Cu2AgSbSe4 (space group I-42m) by HSE06 => calculated VBM–CBM gap 0.5 eV
Nb3GaO9 (space group Pmc21) by DD-r²SCANH with spin-orbit coupling => calculated VBM–CBM gap 4.7 eV
ordered GeTe0.25Se0.75 (space group Pmn21) by DD-RSH-CAM with spin-orbit coupling => calculated VBM–CBM gap 0.6 eV
alpha-manganese molybdate (space group C2/m) by r²SCANh => calculated VBM–CBM gap 3.1 eV